First-principles data

With r2SCAN+U, we obtain for CuMnFe4O8 in F-43m a quadrupole coupling size (Mn) of 1.62 MHz, a highest NQR line (Mn) of 0.485 MHz, a field gradient Vzz (Fe) of -2.14 ×10²¹ V/m² and a field gradient's asymmetry (Fe) of 0.64.
With DFT (r2SCAN), we obtain for SrAu₄ in #12 a quadrupole coupling size (Au) of 210 MHz and a highest NQR line (Au) of 110 MHz.
Calculations on CsAuBr₂ in #166 with r2SCAN+rVV10 yield a quadrupole coupling size (Au) of 507 MHz and a highest NQR line (Au) of 254 MHz.
Calculations on Cs2OsI2Cl4 in I4/mmm with r2SCAN+rVV10 yield a quadrupole coupling size (Os) of 701 MHz, a highest NQR line (Os) of 352 MHz and a field gradient's asymmetry (I) of 0.25.
Calculations on Li2HgZnF8 in C2/m with DFT (r2SCAN) yield a quadrupole coupling size (Hg) of 69.7 MHz and a highest NQR line (Hg) of 36.3 MHz.
With r2SCAN+rVV10, we obtain for Na2OsBr6 in P21/c a quadrupole coupling size (Os) of 712 MHz and a highest NQR line (Os) of 357 MHz.
With DFT (r2SCAN), we obtain for LaPd₂Au in #51 a quadrupole coupling size (Au) of 189 MHz and a highest NQR line (Au) of 94.5 MHz.
Calculations on Ba₂Sr₂Au in #123 with DFT (r2SCAN) yield a quadrupole coupling size (Au) of 119 MHz and a highest NQR line (Au) of 59.5 MHz.
Calculations on LaAuOTe in #67 with DFT (r2SCAN) yield a quadrupole coupling size (Au) of 370 MHz and a highest NQR line (Au) of 189 MHz.
Calculations on HfTiFe2Ir2Al2 in P-4m2 with DFT (r2SCAN) yield a quadrupole coupling size (Ir) of 14.6 MHz and a highest NQR line (Ir) of 7.57 MHz.
Calculations on PdAu₂Bi₆ in #14 with r2SCAN+rVV10 yield a quadrupole coupling size (Au) of 119 MHz and a highest NQR line (Au) of 61.5 MHz.
With DFT (r2SCAN), we obtain for La₅Ni₂Bi in #140 a quadrupole coupling size (Bi) of 26.9 MHz and a highest NQR line (Bi) of 4.49 MHz.
With DFT (r2SCAN), we obtain for LaIrSiH in #129 a quadrupole coupling size (Ir) of 44.3 MHz and a highest NQR line (Ir) of 22.1 MHz.
Calculations on KAuTe in P63/mmc with r2SCAN+rVV10 yield a quadrupole coupling size (Au) of 510 MHz and a highest NQR line (Au) of 255 MHz.
With DFT (r2SCAN), we obtain for CaIr3Si7 in R-3c a quadrupole coupling size (Ir) of 104 MHz and a highest NQR line (Ir) of 59.3 MHz.
Calculations on HgB₂F₆ in #15 with r2SCAN+rVV10 yield a quadrupole coupling size (B) of 2.63 MHz and a highest NQR line (B) of 1.31 MHz.